With transition-state theory with Eckart tunneling on PBE0-D3(BJ)//ωB97X-D3(BJ), we obtain for the gas-phase insertion pathway from VOCl3 + SiH2 to VO(SiH2Cl)Cl2 (remark: the same calculation in ωB97M-V missed its lab check on rates; overstated, as the saddle lies below the reactants; may be far slower at low pressure) a log₁₀[k_∞(100 °C)/(cm³ molec⁻¹ s⁻¹)] of -9.4, a log₁₀[k_∞(200 °C)/(cm³ molec⁻¹ s⁻¹)] of -9.6, a log₁₀[k_∞(300 °C)/(cm³ molec⁻¹ s⁻¹)] of -10.1 and a log₁₀[k_∞(400 °C)/(cm³ molec⁻¹ s⁻¹)] of -10.4.
Calculations on the gas-phase reaction Hf(CH3)2Cp2 + HOSiH2OSiH2OH → Hf(OSiH2OSiH2OH)(CH3)Cp2 + CH4 (path: proton relay through the neighboring OH; second reactant: a molecular model of a pair of neighbouring silanols; surface modeled: silica) with transition-state theory with Eckart tunneling on PBE0-D3(BJ)//ωB97X-D3(BJ) (remark: not checked against measurements; the direct proton transfer may be lower) yield a log₁₀[k_∞(100 °C)/(cm³ molec⁻¹ s⁻¹)] of -18.3, a log₁₀[k_∞(200 °C)/(cm³ molec⁻¹ s⁻¹)] of -18.2, a log₁₀[k_∞(300 °C)/(cm³ molec⁻¹ s⁻¹)] of -18.1 and a log₁₀[k_∞(400 °C)/(cm³ molec⁻¹ s⁻¹)] of -18.0.
With transition-state theory with Eckart tunneling on PBE0-D3(BJ)//ωB97X-D3(BJ), we obtain for the gas-phase ligand exchange Cu(hfac)(vtms) + AlH3 → CuH(vtms) + AlH2(hfac) (hfac: hexafluoroacetylacetonate, vtms: vinyltrimethylsilane, SiC5H12) (remark: not checked against measurements; in ωB97M-V at 300 °C it's limited by collisions, so only an upper bound; overstated, as the saddle lies below the reactants) a log₁₀[k_∞(100 °C)/(cm³ molec⁻¹ s⁻¹)] of -9.4, a log₁₀[k_∞(200 °C)/(cm³ molec⁻¹ s⁻¹)] of -9.3, a log₁₀[k_∞(300 °C)/(cm³ molec⁻¹ s⁻¹)] of -9.3 and a log₁₀[k_∞(400 °C)/(cm³ molec⁻¹ s⁻¹)] of -9.2.
Calculations on the homogeneous gas reaction in which WF6 and SiH2Cl2 swap ligands to yield WHF5 and SiHCl2F with transition-state theory with Eckart tunneling on PW6B95-D3(BJ)//ωB97X-D3(BJ) (remark: not checked against measurements) yield a log₁₀[k_∞(100 °C)/(cm³ molec⁻¹ s⁻¹)] of -28.1, a log₁₀[k_∞(200 °C)/(cm³ molec⁻¹ s⁻¹)] of -25.3, a log₁₀[k_∞(300 °C)/(cm³ molec⁻¹ s⁻¹)] of -23.4 and a log₁₀[k_∞(400 °C)/(cm³ molec⁻¹ s⁻¹)] of -22.1.
Calculations on the gas-phase addition of H2 to RuO4 to form RuO2(OH)2 with transition-state theory with Eckart tunneling on ωB97M-V//ωB97X-D3(BJ) (remark: not checked against measurements; may be far slower at low pressure) yield a log₁₀[k_∞(100 °C)/(cm³ molec⁻¹ s⁻¹)] of -19.4, a log₁₀[k_∞(200 °C)/(cm³ molec⁻¹ s⁻¹)] of -17.8, a log₁₀[k_∞(300 °C)/(cm³ molec⁻¹ s⁻¹)] of -16.7 and a log₁₀[k_∞(400 °C)/(cm³ molec⁻¹ s⁻¹)] of -15.9.
Calculations on the gas-phase oxidative addition Rh(C2H4)(acac) + SiH2Cl2 → Rh(SiH2Cl)(C2H4)(acac)Cl (acac: acetylacetonate) with transition-state theory with Eckart tunneling on PW6B95-D3(BJ)//ωB97X-D3(BJ) (remark: the same calculation in ωB97M-V missed its lab check on rates; in ωB97M-V at 300 °C it's limited by collisions, so only an upper bound; overstated, as the saddle lies below the reactants; may be far slower at low pressure) yield a log₁₀[k_∞(100 °C)/(cm³ molec⁻¹ s⁻¹)] of -9.6, a log₁₀[k_∞(200 °C)/(cm³ molec⁻¹ s⁻¹)] of -9.5, a log₁₀[k_∞(300 °C)/(cm³ molec⁻¹ s⁻¹)] of -9.5 and a log₁₀[k_∞(400 °C)/(cm³ molec⁻¹ s⁻¹)] of -9.7.
Calculations on the oxidative addition reaction Ru(CO)3 + H2 → RuH2(CO)3 in the gas phase with transition-state theory with Eckart tunneling on r²SCAN-D4//ωB97X-D3(BJ) (remark: the same calculation in ωB97M-V missed its lab check on rates; in ωB97M-V at 300 °C it's limited by collisions, so only an upper bound; overstated, as the saddle lies below the reactants; may be far slower at low pressure) yield a log₁₀[k_∞(100 °C)/(cm³ molec⁻¹ s⁻¹)] of -8.8, a log₁₀[k_∞(200 °C)/(cm³ molec⁻¹ s⁻¹)] of -8.8, a log₁₀[k_∞(300 °C)/(cm³ molec⁻¹ s⁻¹)] of -8.7 and a log₁₀[k_∞(400 °C)/(cm³ molec⁻¹ s⁻¹)] of -8.7.
With transition-state theory with Eckart tunneling on r²SCAN-D4//ωB97X-D3(BJ), we obtain for the gas-phase protolysis SiH3N(CH3)2 + N2H4 → SiH3NHNH2 + HN(CH3)2 (remark: the same calculation in ωB97M-V missed its lab check on rates) a log₁₀[k_∞(100 °C)/(cm³ molec⁻¹ s⁻¹)] of -25.9, a log₁₀[k_∞(200 °C)/(cm³ molec⁻¹ s⁻¹)] of -23.7, a log₁₀[k_∞(300 °C)/(cm³ molec⁻¹ s⁻¹)] of -22.2 and a log₁₀[k_∞(400 °C)/(cm³ molec⁻¹ s⁻¹)] of -21.0.
With transition-state theory with Eckart tunneling on PW6B95-D3(BJ)//ωB97X-D3(BJ) (ωB97X-V for some structures), we obtain for the silyl-transfer reaction NiCl2 + Si2H6 → Ni(SiH3)Cl + SiH3Cl in the gas phase (remark: not checked against measurements) a log₁₀[k_∞(100 °C)/(cm³ molec⁻¹ s⁻¹)] of -19.1, a log₁₀[k_∞(200 °C)/(cm³ molec⁻¹ s⁻¹)] of -17.9, a log₁₀[k_∞(300 °C)/(cm³ molec⁻¹ s⁻¹)] of -17.1 and a log₁₀[k_∞(400 °C)/(cm³ molec⁻¹ s⁻¹)] of -16.4.
Calculations on the gas-phase oxidative addition Pt(acac)2 + NH3 → PtH(acac)2(NH2) (acac: acetylacetonate) with transition-state theory with Eckart tunneling on r²SCAN-D4//ωB97X-D3(BJ) (remark: the same calculation in ωB97M-V missed its lab check on rates; may be far slower at low pressure) yield a log₁₀[k_∞(100 °C)/(cm³ molec⁻¹ s⁻¹)] of -33.1, a log₁₀[k_∞(200 °C)/(cm³ molec⁻¹ s⁻¹)] of -28.9, a log₁₀[k_∞(300 °C)/(cm³ molec⁻¹ s⁻¹)] of -26.0 and a log₁₀[k_∞(400 °C)/(cm³ molec⁻¹ s⁻¹)] of -24.0.
With transition-state theory with Eckart tunneling on PBE0-D3(BJ)//ωB97X-D3(BJ), we obtain for the gas-phase reaction Si(OCH3)3(CH2CH2CH3) + Si(OH)(CH3)(OSiH3)2 → Si(CH3)(OSiH3)2(OSi(OCH3)2(CH2CH2CH3)) + CH3OH (second reactant: a molecular model of a silanol beside a methyl; surface modeled: a low-k organosilicate) (remark: not checked against measurements) a log₁₀[k_∞(100 °C)/(cm³ molec⁻¹ s⁻¹)] of -26.2, a log₁₀[k_∞(200 °C)/(cm³ molec⁻¹ s⁻¹)] of -24.6, a log₁₀[k_∞(300 °C)/(cm³ molec⁻¹ s⁻¹)] of -23.5 and a log₁₀[k_∞(400 °C)/(cm³ molec⁻¹ s⁻¹)] of -22.7.
Calculations on the oxidative addition reaction PtCl2(CO) + Si2H6 → Pt(SiH3)2Cl2(CO) in the gas phase with transition-state theory with Eckart tunneling on r²SCAN-D4//ωB97X-D3(BJ) (remark: the same calculation in ωB97M-V missed its lab check on rates; in ωB97M-V at 300 °C it's limited by collisions, so only an upper bound; overstated, as the saddle lies below the reactants; may be far slower at low pressure) yield a log₁₀[k_∞(100 °C)/(cm³ molec⁻¹ s⁻¹)] of -9.5, a log₁₀[k_∞(200 °C)/(cm³ molec⁻¹ s⁻¹)] of -9.5, a log₁₀[k_∞(300 °C)/(cm³ molec⁻¹ s⁻¹)] of -9.4 and a log₁₀[k_∞(400 °C)/(cm³ molec⁻¹ s⁻¹)] of -9.6.
With transition-state theory with Eckart tunneling on PBE0-D3(BJ)//ωB97X-D3(BJ), we obtain for the gas-phase insertion SiHCl3 + SiCl2 → SiHCl2SiCl3 (remark: the same calculation in ωB97M-V missed its lab check on rates; may be far slower at low pressure) a log₁₀[k_∞(100 °C)/(cm³ molec⁻¹ s⁻¹)] of -19.2, a log₁₀[k_∞(200 °C)/(cm³ molec⁻¹ s⁻¹)] of -18.3, a log₁₀[k_∞(300 °C)/(cm³ molec⁻¹ s⁻¹)] of -17.7 and a log₁₀[k_∞(400 °C)/(cm³ molec⁻¹ s⁻¹)] of -17.3.
With transition-state theory with Eckart tunneling on PBE0-D3(BJ)//ωB97X-D3(BJ) (ωB97X-V for some structures), we obtain for the silyl-transfer reaction WOCl4 + SiH4 → WO(SiH3)Cl3 + HCl in the gas phase (remark: not checked against measurements) a log₁₀[k_∞(100 °C)/(cm³ molec⁻¹ s⁻¹)] of -29.2, a log₁₀[k_∞(200 °C)/(cm³ molec⁻¹ s⁻¹)] of -25.7, a log₁₀[k_∞(300 °C)/(cm³ molec⁻¹ s⁻¹)] of -23.4 and a log₁₀[k_∞(400 °C)/(cm³ molec⁻¹ s⁻¹)] of -21.7.
Calculations on the gas-phase reaction Si(CH3)2(N(CH3)2)2 + HOSiH2OSiH2OH → Si(CH3)2(N(CH3)2)(OSiH2OSiH2OH) + HN(CH3)2 (path: proton relay through the neighboring OH; second reactant: a molecular model of a pair of neighbouring silanols; surface modeled: silica) with transition-state theory with Eckart tunneling on r²SCAN-D4//ωB97X-D3(BJ) (remark: not checked against measurements; the direct proton transfer may be lower; a far lower saddle may exist) yield a log₁₀[k_∞(100 °C)/(cm³ molec⁻¹ s⁻¹)] of -27.8, a log₁₀[k_∞(200 °C)/(cm³ molec⁻¹ s⁻¹)] of -25.9, a log₁₀[k_∞(300 °C)/(cm³ molec⁻¹ s⁻¹)] of -24.7 and a log₁₀[k_∞(400 °C)/(cm³ molec⁻¹ s⁻¹)] of -23.8.
Calculations on the gas-phase oxygen transfer MoCp2 + N2O → MoOCp2 + N2 with transition-state theory with Eckart tunneling on PBE0-D3(BJ)//ωB97X-D3(BJ) (remark: the same calculation in ωB97M-V missed its lab check on rates; spin-contaminated; needs a change of spin, so may be far slower; overstated, as the saddle lies below the reactants) yield a log10 of the singlet-channel high-pressure limiting rate coefficient in cm³ molecule⁻¹ s⁻¹ at 100 °C of -11.7, a log10 of the singlet-channel high-pressure limiting rate coefficient in cm³ molecule⁻¹ s⁻¹ at 200 °C of -12.3, a log10 of the singlet-channel high-pressure limiting rate coefficient in cm³ molecule⁻¹ s⁻¹ at 300 °C of -12.6 and a log10 of the singlet-channel high-pressure limiting rate coefficient in cm³ molecule⁻¹ s⁻¹ at 400 °C of -12.8.